DFT results

gaseous Ta(C5H15N2Si)(NtBu)(NMe2)2 (C5H15N2Si has SMILES CN(C)[N-][Si](C)(C)C) (corresponding to the crystal of space group P21/c with a primitive cell of 8 formula units) was studied in rev-vdW-DF2, where its dipole moment equals 2.84 D and its mean Ta-N bond length equals 2.055 Å. Within r²SCAN+rVV10, the etch step (*Si)3Si(CH3) + H2O(g) → (*Si)2Si(CH3)(OH) + *SiH (H2O breaking the Si-Si back bond) on Si(111), with one H on each top Si atom (1.15 nm² cell) (remark: its k-points omit Γ, so the gap may be too wide) is found to have a highest occupied level of the slab (before the step, relative to vacuum) of -4.89 eV and a lowest unoccupied level of the slab (before the step, relative to vacuum) of -3.47 eV. Within HISS, one Mg atom replacing In in the vicinity of the bixbyite-type In2O3(001)/amorphous Al2O3 interface (distance to interface 1: 3.8 Å, bixbyite In2O3 side) (remark: one site in one model; a metastable level in HSE06; involves a charge at which the stack's own anions bond to each other; the same calculation in HSE06 missed its lab check) is found to have a transition level above valence band of bixbyite In2O3 (+1/0) of 1.73 eV. An O atom (bonded to 3 Ga; 2.74 Å from the defect) at an O vacancy holding one H (charge -1; as H on metal; the missing O was bonded to 2 In and 2 Ga; nearest metals In at 1.8 Å, Ga at 2.0 Å, In at 2.1 Å, Ga at 2.5 Å and Ga at 3.7 Å) in amorphous In-Ga mixed oxide with a molar In-to-Ga ratio of 1:2 was studied in LAK on r²SCAN geometries (remark: such values missed their lab check; a learned potential made the glass; metals trap two of the electrons, and in HSE06 such forms are almost never as stable as charge +1), where its quadrupole coupling C_Q of ¹⁷O equals 5.36 MHz. Within DFT-r2SCAN, a H–vacancy defect pair (H_i–V_Y) in bixbyite Y2O3 (charge -2, C1 symmetry, local vibrational mode: the 3rd highest of 3 found about its light atoms, a bend or wag of H across its bond to O) is found to have a share of the mode's kinetic energy (on the defect's H) of 0.46, a share of the mode's kinetic energy (on a nearby O, the higher in share of 2 such) of 0.18, a share of the mode's kinetic energy (on an O 0.97 Å from the defect's H) of 0.06, a share of the mode's kinetic energy (on a nearby O, the lower in share of 2 such) of 0.02 and an angle of the motion from a ⟨100⟩ direction (for the defect's H) of 24 degrees. Within DD-RSH-CAM, a Zn-on-Mg substitution in cubic Mg3CdTe4 (P-43m) (chemically ordered alloy) is found to have a distance from the Zn atom to its nearest neighbour, Te (charge +2) of 2.58 Å, a displacement of the Zn atom from the lattice site (charge +2) of 0.57 Å, a distance from the Zn atom to its nearest neighbour, Te (charge 0) of 2.70 Å and a displacement of the Zn atom from the lattice site (charge 0) of 0.00 Å. Within PBEsol ΔSCF on r²SCAN+rVV10 geometries, a Zr atom (in C9H17N2Zr; bonded to 2 N and 5 C, and to 2 O of the surface) of the adsorbed product of the step O-H* + ZrCp(NMe2)3 → O-Zr(C5H5)(NMe2)2* + HNMe2 on hydroxylated monoclinic (-111) HfO2 with surface densities of 2.3 × 10¹⁴ cm⁻² terminal OH, 2.3 × 10¹⁴ cm⁻² bridging OH and 2.3 × 10¹⁴ cm⁻² H2O (at a coverage of 0.76/nm²) (remark: its lab check passed, but had no case like this; its calibration, in a metal, may not carry over; the product may have lower forms; less sure for a transition metal in a compound) is found to have a core-level Zr 3d5/2 binding energy (from the vacuum level of the adsorbate-free surface, calibrated to one measured line) of 185.15 eV. Within DFT-HSE06, a K–Al defect pair (K_i–Al_Si) in alpha-quartz SiO2 (P3221) (charge +1, spin 1/2, about C1 symmetry, nucleus: O with 1 Si at 1.63 Å, 1 Al at 1.75 Å and 1 K at 2.87 Å, 2.37 Å from the atom with the most spin) (remark: HSE06, which gave the structure, may spread the hole too far) is found to have an isotropic ¹⁷O hyperfine coupling a of -34.6 MHz, an axial ¹⁷O hyperfine coupling b (A∥ = a + 2b) of -58.0 MHz, a quadrupole coupling eQVzz/h of ¹⁷O of 5.75 MHz, a field-gradient asymmetry η of 0.60, a net spin on the atom (in its Voronoi cell) of 0.350 electrons and a net s spin on the atom (in its PAW sphere) of 0.007 electrons. A Cl atom (bonded to Ga of the surface; accepting an H bond from N) of reacted SiMe3Cl (split into C3H9FSi (with F from the slab, with no bond to the surface) and Cl (on Ga)) on GaN(10-10), with one F on each top Ga and one H on each top N (at a coverage of 1.01/nm²) was studied in r²SCAN+rVV10 (remark: other products may be lower), where its bond length Cl-Ga (to the surface) equals 2.16 Å, its hydrogen-bond length from H to its acceptor (accepted from N) equals 2.60 Å and its height above the adsorbate-free surface's top heavy atom equals 0.5 Å. Within r²SCAN on r²SCAN+rVV10 geometries, the adsorbed product of the step AlCl3 → AlCl2* + Cl* on Co(0001) (clean surface) (at a coverage of 1.19/nm²) (remark: the product may have lower forms) is found to have a work function with the adsorbate of 5.23 eV. Within DFT (LDA), polar Pca2₁ ZrO2 containing Nd on 6.25% of cation sites together with compensating O-site vacancies on 1.56% of O sites (coherently strained (001) film, 0% biaxial, disorder represented by one Zr30Nd2O63 quasirandom cell, single ferroelectric domain, 1-axis long, 3-axis parallel to the fluorite-referenced polarization) (remark: not checked against measurements) is found to have an elastic constant C11 of 373 GPa, an elastic constant C22 of 369 GPa, an elastic constant C33 of 356 GPa, an elastic constant C23 of 127 GPa, an elastic constant C13 of 127 GPa and an elastic constant C12 of 156 GPa. Within optB88-vdW//rev-vdW-DF2, SiH3 adsorbed on the Si-terminated Mo3Si(110) surface pre-covered by 17.7 F nm⁻² (A = 1.35 nm²) (remark: the same calculation in rev-vdW-DF2 missed its lab check on clean surfaces; the surface itself rearranges; the layer rearranges into a higher form than its reference, and a lower one may exist) is found to have a formation energy (against SiH4(g) and H2(g)) of 1.25 eV and a change in adsorption energy from the clean surface (positive if weaker) of 2.23 eV. Within RPBE on r²SCAN+rVV10 geometries, a shorted capacitor of monoclinic (P21/c) Hf0.5Zr0.5O2 (001) between Ir(110) electrodes (8 cation planes thick, ordered alloy, clamped to the polar phase's lattice, twofold axis a along the polar phase's long axis, fcc Ir strained to fit the film, abrupt single-domain model) (remark: the same calculation in HSE06 missed its lab check) is found to have an electron barrier (mean of both interfaces) of 1.87 eV and a hole barrier (mean of both interfaces) of 2.09 eV. Within harmonic transition-state theory on optB88-vdW//rev-vdW-DF2, Al(CH3)3* dissociation into Al(CH3)2* and CH3* on Al-precovered Ru(10-15) (5.9 Al/nm²) (A = 1.35 nm²) (remark: the same calculation in rev-vdW-DF2 missed its lab check on clean surfaces' barriers; an adsorbed state may be short-lived; it may split as it lands; no saddle, as the path falls straight to the products; may be too fast, as any rise to the separated fragments isn't counted; further bonds break past the saddle) is found to have a log10 of the forward rate constant in s⁻¹ (200 °C) of 11.3, a log10 of the forward rate constant in s⁻¹ (300 °C) of 11.6 and a log10 of the forward rate constant in s⁻¹ (400 °C) of 11.8. an extra nickel atom in CH2-bridged organosilicate glass (SiCOH) with a CH2 bridge fraction of 0.25 (averaged over the lowest-energy site in each cell) was studied in HSE06 on r²SCAN geometries (remark: not checked against measurements; the glass is a bond-switching model), where its transition level above valence band (+2/+1) equals 0.93 eV, its transition level above valence band (+1/0) equals 3.84 eV and its transition level above valence band (0/-1) equals 4.23 eV. Within DFT-r2SCAN, a Zn atom (bonded to 3 O and 1 H; to 4 O without the defect; 1.72 Å from the defect) at an O vacancy holding one H (charge +1; as H on metal; the missing O was bonded to 1 In and 3 Zn; nearest metals Zn at 2.0 Å, Zn at 2.2 Å, In at 2.6 Å, Zn at 2.7 Å and Zn at 3.2 Å) in amorphous In-Zn mixed oxide with a molar In-to-Zn ratio of 1:5 (remark: such values missed their lab check; a learned potential made the glass) is found to have a quadrupole coupling C_Q of ⁶⁷Zn of 16.3 MHz and a field-gradient asymmetry η of 0.80.